Simulation summary

- hexagonal CrAs (chromium arsenide) (#194): PBE density of states within about 0.2 eV of the Fermi level 0.595 states/eV per atom, mean Fermi velocity 4.211 10⁵ m/s, spin polarisation near the Fermi level 26.35 %, largest spin moment on one atom 2.392 μB [measured: CrAs (MnP type, Pnma): ordered moment = 1.67 μB (for Cr, double-helix order)]
- orthorhombic ordered HfSe0.5S0.5 (#44): LDA density of states within about 0.2 eV of the Fermi level 0.073 states/eV per atom
- monoclinic PtWS2Se2 (#10): rVV10 density of states within about 0.2 eV of the Fermi level 0.559 states/eV per atom
- orthorhombic ordered In1.5Al0.5NSb (#35), at 3 GPa: revTPSS density of states within about 0.2 eV of the Fermi level 0.255 states/eV per atom
- tetragonal Ni2Pt (#139), lattice fixed to that of FeNi2: rev-vdW-DF2 density of states within about 0.2 eV of the Fermi level 1.520 states/eV per atom, mean Fermi velocity 3.043 10⁵ m/s, spin polarisation near the Fermi level -56.61 %, largest spin moment on one atom 0.586 μB
- orthorhombic ordered Cd0.5Mg0.5S0.75Te0.25 (#47): PBEsol density of states within about 0.2 eV of the Fermi level 0.084 states/eV per atom
- HfNbC2 (P4/mmm): WC density of states within about 0.2 eV of the Fermi level 0.299 states/eV per atom
- IrPdGe (P63/mmc): PBE density of states within about 0.2 eV of the Fermi level 0.538 states/eV per atom